Q: What does r2SCAN+rVV10 give for a single W adatom on monolayer 1T-HfS2 (remark: this method missed its lab check on barriers)?
A: The surface migration energy by the hopping mechanism, easiest direction is 1.186 eV.

Q: What does B3LYP-D4/C-PCM give for the aqueous cleavage of the W-O bond of WO2(OH)-OWO2OH (a cluster model of WO3) by F⁻ (3 further explicit waters, etchant at 1 mol/L, a path on which the metal first binds the new group) (remark: this method missed its lab check; the metal has fewer neighbors than in many solids, so may react far more easily than its film; the metal may hold too few waters; ωB97M-V's barriers on metals are below measured ones; forms with a further bridge, which can be much lower, were left out)?
A: The free energy difference at 25 °C between the two points that fix the ωB97M-V barrier (upper minus lower) is 36.0 kJ/mol.

Task: estimate the ωB97M-V//r2SCAN+rVV10 result for atomic F adsorbed on α-cristobalite SiO2(101) with 4.9 F per nm² (coverage 0.61 per nm²) (remark: not checked against measurements; a bond of the surface opens).
Answer: energy of adsorption, negative when adsorption is favorable -0.82 eV and adsorption energy referenced to half a gas-phase F2 molecule 0.00 eV

Q: What does HSE06 + transition-state theory with r2SCAN prefactors give for oxygen vacancy in amorphous In–Ga–O (In:Ga = 1:5) (sample #7, 180 atoms) (remark: a learned potential made the glass; not checked against measurements)?
A: The activation energy of the defect diffusion coefficient, charge +2, 100–400 °C is 1.22 eV and the base-10 logarithm of the diffusivity prefactor D_0 in cm²/s in the +2 charge state, 100–400 °C is -3.2.